When the gas-phase addition Mo((CH3)3CN)2(N(CH3)2)2 + H2O → Mo((CH3)3CNH)((CH3)3CN)(N(CH3)2)2(OH) is calculated with transition-state theory with Eckart tunneling on ωB97M-V//ωB97X-D3(BJ) (remark: not checked against measurements; may be far slower at low pressure), the log10 of the reaction probability per collision (100 °C, high-pressure limit) is -12.4, the log10 of the reaction probability per collision (200 °C, high-pressure limit) is -11.0, the log10 of the reaction probability per collision (300 °C, high-pressure limit) is -10.1 and the log10 of the reaction probability per collision (400 °C, high-pressure limit) is -9.4.
We ran transition-state theory on optB88-vdW//r²SCAN+rVV10 on the reaction [C5H7O2]* + Ru(PhEt)(Et-chd) → [C5H7O2]Ru(PhEt)* + Et-chd (Ru(PhEt)(Et-chd) = (1-ethyl-1,4-cyclohexadiene)(ethylbenzene)ruthenium) at a full inhibitor layer of acetylacetone (enol) (bound by Hacac → C5H7O2* + ½ H2; 3.4 per nm²), less one molecule per cell, on clean (100) surface of TiN (lateral cell area 1.78 nm², under 10 Pa of gas) (remark: not checked against measurements; a higher saddle may lie on the way; from a constrained structure, not a true saddle; with estimated vibrations) and found that its log10 of the reaction probability per collision (250 °C) is -19.0.
We ran transition-state theory on rev-vdW-DF2//r²SCAN+rVV10 on the reaction Mo(PhEt)2 → C16H19Mo* + H* (by C-H scission; Mo(PhEt)2 = bis(ethylbenzene)molybdenum) at a full inhibitor layer of butanethiol (bound by BuSH → C4H9S* + ½ H2; 5.9 per nm²) on bare (110) face of molybdenum (lateral cell area 1.54 nm², under 10 Pa of gas) (remark: not checked against measurements; a structure isn't fully relaxed; from a constrained structure, not a true saddle; the inhibitors move aside, over an unknown barrier; with estimated vibrations) and found that its log10 of the reaction probability per collision (250 °C) is -46.2.
We ran transition-state theory on HSE06-D3(BJ)//r²SCAN+rVV10 on the reaction [C4H9S]* + MoCl5 → Cl* + [C4H9S]MoCl4 at a full inhibitor layer of butanethiol (bound by BuSH + OH* → C4H9S* + H2O; 3.1 per nm²) on amorphous Ta2O5 with 4.7 OH/nm² (lateral cell area 1.27 nm², under 10 Pa of gas) (remark: not checked against measurements; a higher saddle may lie on the way; from a constrained structure, not a true saddle; one patch of a glass that a learned potential made; other bonds change too; the products lie above the transition state; the slab has a lower form; with estimated vibrations) and found that its log10 of the reaction probability per collision (400 °C) is 0.0.
When the reaction OH* + aniline → NHPh* + H2O on amorphous MoO3 with 4.1 OH per nm² (a model of molybdenum's native oxide) (1.46 nm² cell, gas at 10 Pa) is calculated with transition-state theory on optB88-vdW//r²SCAN+rVV10 (remark: r2SCAN+rVV10 missed its lab check on sticking probabilities; an upper limit; one patch of a glass that a learned potential made; with estimated vibrations), the log10 of the reaction probability per collision (250 °C) is -7.7.
We ran transition-state theory on rev-vdW-DF2//r²SCAN+rVV10 on the reaction O-H* + Ru(EtCp)2 → O-Ru(EtCp)* + EtCpH (Ru(EtCp)2 = bis(ethylcyclopentadienyl)ruthenium) at a full inhibitor layer of trimethoxy(propyl)silane (bound by Si(nPr)(OMe)3 + H* → SiC5H13O2* + CH4O; 2.0 per nm²) on amorphous WO3 with 4.1 OH per nm² (a model of tungsten's native oxide) (1.46 nm² cell, gas at 10 Pa) (remark: not checked against measurements; a surface atom is drawn up, over an unknown barrier; no saddle was found; one patch of a glass that a learned potential made; the products lie above the transition state; with estimated vibrations) and found that its log10 of the reaction probability per collision (250 °C) is -30.4.
When the reaction Mo(PhEt)2 → C16H19Mo* + H* (by C-H scission; Mo(PhEt)2 = bis(ethylbenzene)molybdenum) at a full inhibitor layer of pyridine (bound by pyridine → C5H4N* + ½ H2; 4.7 per nm²) on bare (110) face of tungsten (lateral cell area 1.48 nm², under 10 Pa of gas) is calculated with transition-state theory on rev-vdW-DF2//r²SCAN+rVV10 (remark: not checked against measurements; a structure isn't fully relaxed; the inhibitors move aside, over an unknown barrier; with estimated vibrations), the log10 of the reaction probability per collision (250 °C) is -18.5.
When the reaction O-H* + HfCl4 → O-HfCl3* + HCl at a full inhibitor layer of bis(dimethylamino)dimethylsilane (bound by SiMe2(NMe2)2 + H* → SiC4H12N* + C2H7N; 1.4 per nm²), less one molecule per cell, on native copper oxide modeled as Cu2O(100) with 5.6 bridging OH nm⁻² (lateral cell area 1.43 nm², under 10 Pa of gas) is calculated with transition-state theory on HSE06-D3(BJ)//r²SCAN+rVV10 (remark: not checked against measurements; from a constrained structure, not a true saddle; the true top may be higher; with estimated vibrations), the log10 of the reaction probability per collision (250 °C) is 0.0.